Simulation summary

rVV10 gives Pt3S2Se4 [P3m1, trigonal] a density of 8.549 g/cm³, a mean distance to the nearest neighbour of 2.520 Å, a lattice constant a of 3.757 Å, a lattice constant c of 15.34 Å and a mean distance from the Pt site to its 6 nearest neighbours of 2.527 Å.
DFT (r2SCAN) predicts that MgNi2Ga [P63/mmc, hexagonal] has a density of 6.364 g/cm³, a mean distance to the nearest neighbour of 2.440 Å, a lattice constant a of 4.027 Å, a lattice constant c of 7.856 Å and a mean distance from the Mg site to its 2 nearest neighbours of 2.560 Å.
DFT (r2SCAN) predicts that ordered Al0.25Ga0.75N [Cm, monoclinic] has a density of 5.429 g/cm³, a mean distance to the nearest neighbour of 1.919 Å, a lattice constant a of 11.66 Å, a lattice constant b of 3.167 Å, a lattice constant c of 5.483 Å and a β of the conventional cell of 118.0 °.
DFT (PBEsol) predicts that ZrTiV4 [F-43m] has a density of 6.264 g/cm³, a mean distance to the nearest neighbour of 2.668 Å, a lattice constant a of 7.137 Å and a mean distance from the Ti site to its 16 nearest neighbours of 2.992 Å.
DFT (r2SCAN) predicts that BaAuSi [Pmma, orthorhombic] has a density of 7.385 g/cm³, a mean distance to the nearest neighbour of 2.760 Å, a lattice constant a of 4.135 Å, a lattice constant b of 4.862 Å, a lattice constant c of 8.107 Å and a mean distance from the Ba site to its 14 nearest neighbours of 3.611 Å.
DFT (r2SCAN) gives RuSn [P213, cubic] a density of 10.65 g/cm³, a mean distance to the nearest neighbour of 2.673 Å, a lattice constant a of 5.156 Å and a mean distance from the Ru site to its 13 nearest neighbours of 2.949 Å.
DFT (r2SCAN) gives alpha-cristobalite AlPO4 a density of 2.300 g/cm³, a mean distance to the nearest neighbour of 1.562 Å, a lattice constant a of 7.092 Å, a lattice constant b of 7.104 Å, a lattice constant c of 6.990 Å and a mean distance from Al to its 4 nearest neighbours of 1.739 Å. Measurements on AlPO4 (C2221) find a density of 2.28 g/cm³ (orthorhombic (pseudotetragonal), calculated from X-ray cell) and a = 5.01 Å (C30 type, on the paper's own axes).
DFT (r2SCAN) predicts that CaMgAu2Si [I-4m2, tetragonal] has a density of 7.887 g/cm³, a mean distance to the nearest neighbour of 2.735 Å, a lattice constant a of 4.210 Å, a lattice constant c of 11.56 Å and a mean distance from the Si site to its 8 nearest neighbours of 2.788 Å.
DFT (PBEsol) gives zinc-blende CdO a density of 6.555 g/cm³, a mean distance to the nearest neighbour of 2.194 Å, a lattice constant a of 5.067 Å and a mean distance from the Cd site to its 4 nearest neighbours of 2.194 Å. In the lab, CdO (rock-salt, Fm-3m) shows a density of 8.15 g/cm³.
DFT (r2SCAN) predicts that SiSSe [Cc, monoclinic] has a density of 3.147 g/cm³, a mean distance to the nearest neighbour of 2.189 Å, a lattice constant a of 8.092 Å, a lattice constant b of 8.151 Å, a lattice constant c of 5.915 Å and a β of the conventional cell of 131.2 °. Experiment gives SiSSe (phase not stated) a density of 2.63 g/cm³ (orthorhombic, shock-synthesised).
DFT (r2SCAN) predicts that VNi [P4/mmm, tetragonal] has a density of 7.862 g/cm³, a mean distance to the nearest neighbour of 2.499 Å, a lattice constant a of 2.499 Å, a lattice constant c of 3.709 Å and a mean distance from the Ni site to its 12 nearest neighbours of 2.540 Å.
r2SCAN+rVV10 gives TiVSeTe3 [P3m1, trigonal] a density of 6.062 g/cm³, a mean distance to the nearest neighbour of 2.682 Å, a lattice constant a of 3.625 Å, a lattice constant c of 13.49 Å and a mean distance from the V site to its 6 nearest neighbours of 2.642 Å.
DFT (r2SCAN) gives ordered Ga0.2Al0.8P [R3m, rhombohedral] a density of 2.693 g/cm³, a mean distance to the nearest neighbour of 2.369 Å, a lattice constant a of 3.871 Å, a lattice constant c of 47.40 Å and a mean distance from the P site to its 4 nearest neighbours of 2.370 Å.
DFT (r2SCAN) gives MgSc2N [R-3m, rhombohedral] a density of 3.010 g/cm³, a mean distance to the nearest neighbour of 2.473 Å, a lattice constant a of 3.227 Å, a lattice constant c of 23.53 Å and a mean distance from the N site to its 6 nearest neighbours of 2.222 Å.
hybrid DFT (HSE06) predicts that ordered Mg0.75Cd0.25O [P-6m2, hexagonal] has a density of 4.172 g/cm³, a mean distance to the nearest neighbour of 2.061 Å, a lattice constant a of 3.622 Å, a lattice constant c of 8.734 Å and a mean distance from the Cd site to its 5 nearest neighbours of 2.189 Å.
DFT (r2SCAN) gives In6GaSbAs6 [R3m, rhombohedral] a density of 5.524 g/cm³, a mean distance to the nearest neighbour of 2.619 Å, a lattice constant a of 4.323 Å, a lattice constant c of 74.10 Å and a mean distance from the Sb site to its 4 nearest neighbours of 2.697 Å.
DFT (r2SCAN) gives Na2YbCl4 [I4/mmm, tetragonal] a density of 2.924 g/cm³, a mean distance to the nearest neighbour of 2.623 Å, a lattice constant a of 5.306 Å, a lattice constant c of 14.55 Å and a mean distance from the Na site to its 9 nearest neighbours of 3.462 Å.
DFT (r2SCAN) gives CuSc3N2S2 [P-4m2, tetragonal] a density of 3.585 g/cm³, a mean distance to the nearest neighbour of 2.196 Å, a lattice constant a of 3.901 Å, a lattice constant c of 8.845 Å and a mean distance from the Sc site to its 4 nearest neighbours of 2.234 Å.
DFT (r2SCAN) predicts that Mg4P6Sb12S [I-43m, cubic] has a density of 3.947 g/cm³, a mean distance to the nearest neighbour of 2.521 Å, a lattice constant a of 11.43 Å and a mean distance from the Sb site to its 2 nearest neighbours of 2.536 Å.
hybrid DFT (HSE06) predicts that Cs2KLaF6 [Fm-3m] has a density of 3.952 g/cm³, a mean distance to the nearest neighbour of 2.568 Å, a lattice constant a of 9.787 Å and a mean distance from the La site to its 6 nearest neighbours of 2.309 Å. Experiment gives Cs2KLaF6 (Fm-3m) a = 9.65 Å (cubic elpasolite).
HSE06+D3 gives InFBrI [R3m, rhombohedral] a density of 5.588 g/cm³, a mean distance to the nearest neighbour of 2.648 Å, a lattice constant a of 3.979 Å, a lattice constant c of 22.14 Å and a mean distance from the In site to its 3 nearest neighbours of 2.298 Å.
DFT (r2SCAN) gives VIr3 [Pm-3m] (+3% uniaxial strain along [001]) a density of 18.60 g/cm³, a mean distance to the nearest neighbour of 2.672 Å, a shortest distance from Ir to its first shell of neighbours of 2.672 Å, a longest distance from Ir to its first shell of neighbours of 2.724 Å and a mean transverse strain of -0.816 %.
DFT (r2SCAN) predicts that MgGeF6 [Fm-3m, cubic] has a density of 3.277 g/cm³, a mean distance to the nearest neighbour of 1.815 Å, a lattice constant a of 7.533 Å and a mean distance from the Ge site to its 6 nearest neighbours of 1.793 Å.
DFT (r2SCAN) predicts that In4N3P [Cm] has a density of 6.197 g/cm³, a mean distance to the nearest neighbour of 2.212 Å, a lattice constant a of 12.29 Å, a lattice constant b of 3.686 Å, a lattice constant c of 6.400 Å and a β of the conventional cell of 100.3 °.
DFT (PBEsol) gives Ti3FeRh2 [P4/mmm, tetragonal] a density of 8.146 g/cm³, a mean distance to the nearest neighbour of 2.596 Å, a lattice constant a of 2.921 Å, a lattice constant c of 9.683 Å and a mean distance from the Ti site to its first shell of neighbours of 2.748 Å.
hybrid DFT (HSE06) predicts that SnS2 [Fd-3m, cubic] (-2.4% uniaxial strain along [001]) has a density of 4.325 g/cm³, a mean distance to the nearest neighbour of 2.543 Å, a shortest distance from Sn to its first shell of neighbours of 2.543 Å, a longest distance from Sn to its first shell of neighbours of 2.574 Å and a mean transverse strain of 0.794 %. Experimentally, unstrained SnS2 (hexagonal, P-3m1) has a density of 4.5 g/cm³.
DFT (r2SCAN) gives VRe [Pm-3m, cubic] a density of 14.29 g/cm³, a mean distance to the nearest neighbour of 2.616 Å, a lattice constant a of 3.021 Å and a mean distance from the Re site to its 8 nearest neighbours of 2.616 Å.
DFT (r2SCAN) gives Y3ScAs3S [Amm2, orthorhombic] a density of 5.153 g/cm³, a mean distance to the nearest neighbour of 2.795 Å, a lattice constant a of 4.028 Å, a lattice constant b of 11.30 Å, a lattice constant c of 8.048 Å and a mean distance from Sc to its 6 nearest neighbours of 2.789 Å.
DFT (r2SCAN) predicts that MgHg2WN4 [I-42m, tetragonal] has a density of 9.209 g/cm³, a mean distance to the nearest neighbour of 2.015 Å, a lattice constant a of 4.860 Å, a lattice constant c of 10.16 Å and a mean distance from the Hg site to its 4 nearest neighbours of 2.305 Å.
DFT (r2SCAN) predicts that Ti2Ta2C3 [C2/m] has a density of 9.727 g/cm³, a mean distance to the nearest neighbour of 2.128 Å, a lattice constant a of 10.37 Å, a lattice constant b of 3.117 Å, a lattice constant c of 5.326 Å and a β of the conventional cell of 101.7 °.
DFT (PBEsol) predicts that Fe2TaGe [Fm-3m, cubic] has a density of 12.09 g/cm³, a mean distance to the nearest neighbour of 2.535 Å, a lattice constant a of 5.854 Å and a mean distance from the Ta site to its 8 nearest neighbours of 2.535 Å.
DFT (r2SCAN) predicts that LaAg3Zn2 [P6/mmm, hexagonal] has a density of 8.224 g/cm³, a mean distance to the nearest neighbour of 2.796 Å, a lattice constant a of 5.680 Å, a lattice constant c of 4.288 Å and a mean distance from the Ag site to its 8 nearest neighbours of 2.769 Å.